Computed values

| Compound | Space group | System | Functional | Result |
|---|---|---|---|---|
| ordered Mg0.5Hg0.5S | Cm, no. 8 | mobile holes (h⁺) | HSE06 + SOC | Seebeck coefficient at 900 K (doping 1e+18 per cm³) 724 μV/K; Seebeck coefficient at 900 K (doping 1e+19 per cm³) 526 μV/K; Seebeck coefficient at 900 K (doping 1e+20 per cm³) 332 μV/K; Seebeck coefficient at 900 K (doping 1e+21 per cm³) 162 μV/K |
| orthorhombic PbF2 | - | negative charge carriers (e⁻) | HSE06 + SOC | highest power factor over relaxation time (300 K) 16 ×10¹⁰ W/(m K² s); highest power factor over relaxation time (600 K) 42 ×10¹⁰ W/(m K² s); highest power factor over relaxation time (900 K) 61 ×10¹⁰ W/(m K² s) |